AgCuNi4Sn2 [P4/mmm] by PBEsol → lowest ω_opt(Γ) (< 0 if imaginary) 60.40 1/cm
dipotassium sodium aluminum hexafluoride [Fm-3m], +1% biaxial strain in the (111) plane by PBEsol → conduction-band effective mass 0.53 mₑ
Ni8GeSi7 [Cm] by r²SCAN → average volume per atom 12 Å³/atom
t-hafnium(IV) oxide by WC → theoretical electronic band gap 4.6 eV [experiment: HfO2 (phase not stated): band gap = 5.65 eV (indirect)]
AlZr2 [I4/mcm], +0.8% biaxial strain in the (001) plane by PBEsol → out-of-plane strain ε_⊥ for the (001) orientation -1.057 %
stannous sulfide, two-dimensional structure by SevenNet-0 (machine-learned potential) (remark: without LO-TO splitting) → top zone-centre optical mode 239 1/cm
HfN2Zr [P-6m2] by PBE → density 10.37 g/cm3, average distance from each atom to its closest neighbor 2.282 Å, length of lattice vector a 3.172 Å, c-axis lattice parameter 5.468 Å, average distance from the Zr site to its 6 nearest neighbors 2.293 Å
Cs3Bi2Br9 [P-3m1], +3% uniaxial strain along [1-100] by PBE+D4 → directionally averaged hole effective mass (harmonic mean) 1.110 mₑ